Computed values

K2TlIn9Ga6O24 (space group C2/m) by DFT (r2SCAN) → heat of formation -1.86 eV/atom
HfNbC2 (space group R-3m) by DFT (r2SCAN) → heat of formation -0.88 eV/atom
Heusler YAu2In (space group Fm-3m) by DFT (r2SCAN) → heat of formation -0.77 eV/atom
Li2AcInSe4 (space group I-42m) by DFT (r2SCAN) → heat of formation -1.51 eV/atom
tin ditelluride (SnTe2) (space group P-3m1), (12-31)-oriented surface by rev-vdW-DF2 → E_surf 0.39 J/m²
Ti6C5Sb (space group P-3m1) by DFT (r2SCAN) → heat of formation -0.89 eV/atom
Re2ZnAl (space group P4mm) by DFT (r2SCAN) → crystallographic density Dx 13.65 g/cm3, ΔE vs. competing phases 104 meV atom⁻¹, atomization energy per atom 5.18 eV/atom, density of states at the Fermi energy 0.38 per eV per atom
Y3Sb (space group P4_2/n) by DFT (r2SCAN) → computed Eg 0.00 eV